Simulation summary

PBEsol gives neutral V_K in cubic ZnKF3 (35-atom supercell) a theoretical widest gap near the Fermi level of 4.395 eV and a theoretical gap between filled and empty levels of 0.000 eV.

HSE06 gives neutral Zr_Ge (site 2 of 2) in ZrHfGe2O8 (space group #119) (36-atom supercell) a theoretical widest gap near the Fermi level of 6.139 eV and a theoretical gap between filled and empty levels of 6.139 eV.

r2SCAN predicts that the ThSiO4(110) surface (space group #141) (film thickness 10.1 Å) has a theoretical smallest direct gap of 4.739 eV.

PET-MAD-S 1.6 (machine-learned potential) predicts that CuAu-ordered AlGaN2 (space group P-4m2) has a volume of 10.9 Å³ per atom.